Computed values

formula & space group & case & functional & remark & result \\
\hline
yttrium aluminum tantalum oxide YAlTa₂O₈ & I4̄, #82 & - & DFT (PBEsol) & - & formation energy -3.10 eV/atom \\
gold nickel fluoride AuNiF₆ & P3, #143 & - & r2SCAN+rVV10 & - & mean atomic volume 12.1 Å³ per atom \\
calcium nickel titanium oxide Ca₃NiTiO₆ & R3̄c, #167 & - & DFT (PBEsol) & - & formation energy -2.68 eV/atom \\
Mo3Rh & Pm-3n & - & HSE06 hybrid DFT & - & theoretical band-gap energy 0.00 eV \\
Ga4AlP3As2 & Imm2 & - & PET-OMAD-S (machine-learned potential) & without LO-TO splitting & maximum zone-center phonon frequency (no LO-TO splitting) 424 1/cm \\
K₂IrCl₂Br₄ & I4/mmm, #139 & - & BLYP & - & theoretical band-gap energy 0.00 eV \\
calcium molybdenum oxide Ca₂MoO₄ & I4/mmm, #139 & - & WC & - & theoretical band-gap energy 0.00 eV \\
BaMgAg₂As₂O₈ & P3̄, #147 & lattice fixed to that of BaMgAg₂V₂O₈ & TM & - & electron effective mass 0.34 m_e \\